| compound | space group | case | functional | result |
|---|---|---|---|---|
| AlGe | P21/c | - | r²SCAN | volume 21.1 Å³ per atom |
| La3BiO2 | I4/mmm | (101) surface | r2SCAN+rVV10 | surface energy 0.88 J/m² |